Simulation summary

PBEsol run on monoclinic InMoO4F (C2/m), tantalum substituting for molybdenum, 1 in 4 finished: total spin moment per cell = 1 μ_B, maximum local spin moment = 0.221 μ_B
r²SCAN+rVV10 run on triclinic CuB2SnO6 (P-1), sulfur substituting for oxygen (site 1 of 3), 1 in 18 finished: total spin moment per cell = 3 μ_B, maximum local spin moment = 0.728 μ_B